| formula | space group | method | remark | energy of mixing from LaNbS4 and LuNbS4 in the I41/a structure [meV/atom] |
|---|---|---|---|---|
| LaLuNb2S8 | I-4 | B3LYP | doubtful: it includes the strain energy of another functional's geometry | 9.407 |